{"formula": "diamond cubic Si", "sg": "Fd-3m", "case": "substitutional Bi atom adjacent to a substitutional S atom, charge 0, Cs but nearly C3v symmetry, atom: the defect's S, with 3 Si as neighbours", "xc": "r2SCAN", "remark": "a nearby empty level may soften the modes too much", "maximum eigenvalue of the atom's 3×3 on-site Hessian block (all other atoms frozen) [eV/Å²]": 9.21, "middle eigenvalue of the on-site force-constant matrix with all other atoms held fixed [eV/Å²]": 6.04, "smallest eigenvalue of the on-site force-constant matrix with all other atoms held fixed [eV/Å²]": 4.14}